DFT results

Ag$_2$SnSiTe$_4$ (space group Fmm2, No. 42) was studied in DD-r2SCANH, where its calculated widest gap near the Fermi level equals 0.837 eV and its calculated gap between filled and empty levels equals 0.837 eV.
V$_3$CoNi$_2$Si$_3$ (space group P3m1, No. 156) was studied in MACE-MPA-0 (machine-learned potential), where its bulk modulus equals 140 GPa.
Within DFT-PBEsol, a neutral Cu vacancy (next to 9 Cu and 4 Pt) in PtAgCu3 (space group I4mm) (45-atom cell, from the pure elements) is found to have a formation energy of 1.22 eV.
The (001) surface of IrAg$_2$Zn$_8$ (space group Immm, No. 71) (thickness t = 5.7 Å) was studied in DFT (LDA), where its density of states within about 0.2 eV of the Fermi level equals 0.301 states/eV per atom.
Within DFT-PBEsol, a (10-10) film of Ni2InGa2 (about 11 Å thick (on the ordered crystal's own axes)) is found to have a calculated band gap of 0.00 eV.
As substituting for Si (8-fold site) in Nb5Si4 (space group P63/mcm) (1 in 16) was studied in DFT-PBEsol, where its density of states within about 0.4 eV of the Fermi level equals 0.558 states/eV per atom.
A sheet of SnGeO3 (space group P21/c) (1 layer) was studied in rVV10, where its ionization potential equals 6.27 eV.
The (110) surface of Ir$_2$Rh (space group P4/mmm, No. 123) (thickness t = 7.6 Å) was studied in MACE-MPA-0 (machine-learned potential), where its surface energy equals 2.70 J/m2.
Within optB88-vdW, a Sb-on-Cu substitution in CuO (space group P4$_2$/mmc, No. 131) (on 1 of 16 sublattice sites) (remark: doubtful: the cells may be in different spin or electronic states, so their differences needn't come from the stated change) is found to have a density of states within about 0.4 eV of the Fermi level of 0.580 states/eV per atom.
Within DFT-r2SCAN, the (10$\bar{1}$0) surface of Mg$_3$Y$_3$AgZn$_2$ (space group P$\bar{6}$2m, No. 189) (thickness t = 12.9 Å) is found to have a surface energy of 1.32 J/m2.
Within DFT-PBEsol, HfTaCrN$_3$ (space group C2/m, No. 12) is found to have a magnetic moment of 0.32 μB/atom.
Hf$_2$TaSe$_6$ (space group R$\bar{3}$, No. 148) was studied in rVV10, where its density of states within about 0.2 eV of the Fermi level equals 0.435 states/eV per atom, its shear modulus (Hill average) equals 24.94 GPa, its Young's modulus (Hill average) equals 61.54 GPa, its elastic constant C11 equals 115.7 GPa, its elastic constant C12 equals 25.37 GPa and its elastic constant C13 equals 12.69 GPa.